According to HSE06, HfNb<sub>3</sub>C<sub>4</sub> (Cmmm, no. 65) has a N(E) within ~0.4 eV of E<sub>F</sub> of 0.273 states/eV per atom. At the PBEsol level, a Ti<sub>2</sub>GeN(11-20) slab (R-3m, no. 166) (d<sub>slab</sub> = 7.5 Å) shows a computed energy band gap of 0.0 eV. At the r2SCAN level, a (110) film of ZrTiO4 (about 7 Å thick ({100} on the underlying tetragonal axes), with S for the outermost O) shows a computed energy band gap of 1.3 eV. At the MACE-MPA-0 (machine-learned potential) level, double perovskite MgLa<sub>2</sub>PtO<sub>6</sub> shows a Hill-averaged shear modulus G<sub>H</sub> of 59.61 GPa, a modulus of elasticity (Hill average) of 156.6 GPa, a Poisson's ratio from the Hill-averaged bulk and shear moduli of 0.313, a polycrystalline longitudinal sound velocity of 5.350 km/s, an isotropic aggregate V<sub>S</sub> of 2.791 km/s and a θ<sub>D</sub>^el of 396.7 K. According to r²SCAN+SOC, a neutral W vacancy (site 3 of 3) in TaW<sub>7</sub> (P-4m2, no. 115) (supercell size: 32 atoms, chemical potential limit: W-rich) (remark: doubtful: it includes the strain energy of another functional's geometry) has a defect formation enthalpy ΔH<sub>f</sub> of 4.3 eV. According to r2SCAN, Nb substituting for Zr (6-fold site) in Sc<sub>2</sub>Zr<sub>3</sub>C<sub>4</sub> (C2/m, no. 12) (sublattice concentration 1/9) has a ΔE<sub>sub</sub> of 0.2 eV. At the r2SCAN level, the (11-20) surface of Sr4Te3 (R-3m) (11.5 Å film) shows a work function Φ of 2.4 eV. According to PET-OMat-S (machine-learned potential), a neutral Y interstitial in YIr<sub>4</sub>Ge<sub>6</sub> (I-42m, no. 121) (33-atom supercell, referenced to the pure elements) has a defect formation enthalpy ΔH<sub>f</sub> of 0.4 eV. According to PBEsol, neutral interstitial H in RbBe<sub>2</sub>F<sub>5</sub> (C2, no. 5) (32-atom supercell, referenced to the pure elements) has a defect formation enthalpy ΔH<sub>f</sub> of 2.5 eV. At the PBEsol level, a (100)-oriented slab of VCo<sub>4</sub>Ga<sub>3</sub> (approx. thickness: 8 Å, orientation: {110} (parent cubic basis), substitution: Cu for outermost Co) shows a mean nearest-neighbor separation of 2.424 Å, a thickness between the outermost atoms of 6.465 Å and a substituent–host NN distance in the slab of 2.437 Å. At the r2SCAN level, In substituting for Ca in CaRuO<sub>3</sub> (P6<sub>3</sub>22, no. 182) (sublattice concentration 1/6) shows a ΔE<sub>sub</sub> of 3.6 eV. At the r2SCAN level, a neutral Pd vacancy (next to 8 Pd and 4 Y) in CaYPd<sub>6</sub> (P4/mmm, no. 123) (32-atom supercell, referenced to the pure elements) shows a defect formation enthalpy ΔH<sub>f</sub> of 1.4 eV.